Calculated properties

Task: estimate the HSE06 on r2SCAN geometries result for an O atom (bonded to 1 In and 2 Ga; 2.95 Å from the defect) at an O vacancy with one H 3.2 Å away (charge -1; as H on metal; the missing O was bonded to 2 In, 1 Ga and 1 Zn; the metals nearest to the vacant site are Ga at 1.5 Å, In at 1.9 Å, In at 2.1 Å, Ga at 3.7 Å and In at 3.8 Å) in non-crystalline In–Ga–Zn oxide with [In]:[Ga]:[Zn] = 4:1:1 (remark: such values missed their lab check; a learned potential made the glass; it may ionize in a larger cell; metals trap two of the electrons, and in HSE06 such forms are almost never as stable as charge +1; includes a lasting rearrangement of the glass).
Answer: oxygen-17 quadrupolar coupling C_Q 5.37 MHz

Q: What does r2SCAN+rVV10 give for wurtzite BeO alloyed with Mg at 41.7% of the cation sites (zero stress, single Be28Mg20O48 SQS, lowest-energy unconstrained switching path found, 48 f.u. reversed) (remark: the saddle is unconfirmed)?
A: The V/N_cation at the transition state is 17.76 Å^3, the axial ratio c/a at the transition state is 1.596 and the calculated electronic band gap (at the transition state) is 5.05 eV.

Task: estimate the RPBE on r2SCAN+rVV10 geometries result for an orthorhombic (Pca2_1) ZrO2(001) ferroelectric capacitor with Ti-terminated TiN(111) electrodes at zero bias (8 cation planes thick, rock-salt TiN strained to fit the film, abrupt single-domain model, polarization counted from cubic fluorite, with 1/2 N added for each outermost cation at its top interface, polarized toward the top interface) (remark: not checked against measurements; a band edge is near the Fermi level in r2SCAN+rVV10, so carriers may spill into the film in the reference capacitor; electrons in the film probably pin an interface's barrier in the reference capacitor).
Answer: ΔΦBn (top interface, vs. stoichiometric interface) 0.21 eV

Task: estimate the r2SCAN+rVV10 result for an O atom (bonded to C and Hf; one of 4 alike) of intact adsorbed Hf(OEt)4 on OH-terminated amorphous SiO2 (4.1 OH nm⁻²) (0.34 nm⁻² coverage) (remark: one small patch, and a learned potential made the glass; the surface is metastable, as it has a lower form; at best metastable, as a reacted form is lower).
Answer: d_O-C 1.40 angstrom, d_O-Hf 1.91 angstrom and height h above the top non-H atom of the adsorbate-free slab 1.8 angstrom

Q: What does DD-RSH-CAM give for W_In in tetragonal ordered In0.5Al0.5P [P-4m2, #115] (remark: spin-orbit coupling matters here, and is left out; less sure for a partly filled d or f shell)?
A: The (1+/0) donor level above the valence band is 1.38 eV, the donor ionization energy (1+/0) is 1.00 eV, the acceptor ionization energy (0/1−) is 2.04 eV and the (0/1−) acceptor level below the conduction band is 0.33 eV.

Task: estimate the HSE06 result for a nearest-neighbor Al_Hf–V_O pair in ferroelectric orthorhombic HfO2 (charge 0, spin 1/2, on the O site with 4 Hf at a mean 2.18 Å, about C1 symmetry, nucleus: Hf with 6 O at 2.03 to 2.21 Å, with the most spin) (remark: the electron may be partly the host's own).
Answer: Voronoi atomic spin population ρ 0.286 electrons, integrated s spin density inside the atomic PAW sphere 0.005 electrons, p-orbital spin population in the atom's PAW sphere 0.007 electrons and Nd↑ − Nd↓ in the atom's PAW sphere 0.145 electrons

Q: What does HSE06 ΔSCF on r2SCAN geometries give for a nearest-neighbor P_C–Ti_Si pair in 4H-SiC [P63mc, #186] (4H polytype, charge +1, on the C site with 4 Si at 1.89 Å and the Si site with 4 C at 1.88 to 1.89 Å, atom: C with 3 Si at 1.85 to 1.88 Å and 1 Ti at 1.98 Å, 2.0 Å from the defect) (remark: such values missed their lab check)?
A: The C 1s core-level shift relative to the same site in the perfect crystal is -0.16 eV and the C 1s core-level binding energy shift relative to the average over C sites in the perfect crystal is -0.18 eV.

Q: What does HISS give for a Ga dangling bond (backed by two As and one O) with added OH near the interface of Al2O3 on cation-terminated In0.5Ga0.5As(001) (depth 0.3 Å in In0.5Ga0.5As from interface 2, between its lower cation-terminated (001) face and Al2O3) (remark: one site in one model; shallow levels aren't counted; a lower structure may be missing; the passivant also bonds to other atoms)?
A: The defect charge q stable over the whole In0.5Ga0.5As bandgap is 0.00 e.

Task: estimate the HSE06 on r2SCAN geometries result for an H atom (neighbours Zn at 1.64 Å (which has 3 O), In at 1.93 Å (5 O), Zn at 2.19 Å (4 O); nearest O at 2.57 and 2.62 Å) at interstitial H (charge -1; as H on metal; nearest metals Zn at 1.6 Å, In at 1.9 Å, Zn at 2.2 Å, In at 3.2 Å and In at 3.2 Å) in amorphous oxide of In and Zn in the atomic ratio 1:1 (remark: such values missed their lab check, which had only other elements; a learned potential made the glass; usually not the lowest form at this charge).
Answer: C_Q(²H) 0.053 MHz and quadrupolar asymmetry parameter ηQ 0.82

Q: What does HSE06 give for a nearest-neighbor F_O–F_O pair in monoclinic ZrO2 (charge +1, spin 1/2, on the O site with 3 Zr at a mean 2.09 Å and the O site with 3 Zr at a mean 2.09 Å, about C1 symmetry, nucleus: O with 4 Zr at 2.16 to 2.26 Å, 3.91 Å from the atom with the most spin)?
A: The isotropic part of the ¹⁷O hyperfine tensor is -0.93 MHz, the axial component of the ¹⁷O hyperfine tensor, (A∥ − A_iso)/2 is -2.57 MHz, the ¹⁷O quadrupolar coupling constant CQ is -0.57 MHz, the electric field gradient asymmetry parameter is 0.40, the Voronoi atomic spin population ρ is 0.027 electrons and the p-orbital spin population in the atom's PAW sphere is 0.009 electrons.

Q: What does DD-PBE0 on HSE06 geometries give for a nearest-neighbor La_Al–Y_Al pair in corundum (Al2O3) (charge -1, spin 1/2, about C1 symmetry, nucleus: Al with 6 O at 1.83 to 2.01 Å, 2.98 Å from the atom with the most spin) (remark: the isotropic part lacks core polarization)?
A: The isotropic ²⁷Al HFCC is 16.2 MHz and the ²⁷Al dipolar hyperfine coupling b (A∥ = a_iso + 2b) is 0.41 MHz.

Q: What does r2SCAN+rVV10//rev-vdW-DF2 give for Al(CH3CH(CH2)CH3)3* → Al(CH3CH(CH2)CH3)2* + CH3CH(CH2)CH3* on Al/Ni-terminated NiAl(110) with 1.8 PF3 nm⁻² preadsorbed (slab area 1.64 × 10⁻¹⁴ cm² per cell) (remark: the same calculation in rev-vdW-DF2 missed its lab check on clean surfaces' barriers; the saddle has no imaginary mode on a rigid slab)?
A: The transition-state energy relative to the gas-phase reactant is -1.45 eV.

Task: estimate the optB88-vdW//rev-vdW-DF2 result for H* on Ru(10-15) with 8.9 pre-adsorbed H* per nm² (slab area 1.69 × 10⁻¹⁴ cm² per cell) (remark: the same calculation in rev-vdW-DF2 missed its lab check on clean surfaces).
Answer: formation energy relative to H2(g) -0.42 eV

Q: What does r2SCAN+rVV10 with HSE06 band edges give for Nb_Pb in galena (PbS) (μi = μi(pure element) for every species) (remark: not checked against measurements)?
A: The formation energy ΔEf with the Fermi level at the center of the bandgap is -0.64 eV and the preferred defect charge q with the electron chemical potential at mid-gap is 3 e.

Task: estimate the PBEsol ΔSCF on HSE06 geometries result for an O atom (bonded to 2 Si at 1.60 to 1.64 Å with an angle of 150°; 3.0 Å from the defect's centre; 4.2 Å into the amorphous SiO2 from the interface) at interstitial H (charge -1; 4.5 Å into the amorphous SiO2 from the interface) in a stack of SiO2 on Si0.75Ge0.25(001) strained to Si (remark: atoms' shifts narrowly missed their lab check; one small model of the interface; the alloy is an ordered stand-in).
Answer: O 1s core-electron binding energy shift (ΔCEBE), zeroed at the interior average of the amorphous SiO2 film without the defect -1.04 eV, initial-state (IS) core-level shift ΔEIS of O 1s, with the mean binding energy inside the defect-free amorphous SiO2 taken as zero -0.83 eV and O 1s binding energy shift arising from final-state effects, relative to the average line inside the amorphous SiO2 in the absence of the defect -0.21 eV

Q: What does r2SCAN ΔSCF give for a nearest-neighbor Ge_Y–V_O pair in cubic Y2O3 (charge +1, on the Y site with 6 O at 2.25 to 2.33 Å, atom: Ge with 3 O at 1.92 to 1.96 Å, part of the defect) (remark: such values missed their lab check)?
A: The Ge 2p core-level binding energy shift relative to substitutional Ge on the Y site in charge state +1 is -1.34 eV, the initial-state term of ΔEB(Ge 2p) (reference: Ge on the Y site, defect charge +1) is -0.98 eV and the final-state component of the Ge 2p CLS (vs. Ge_Y with q = +1) is -0.36 eV.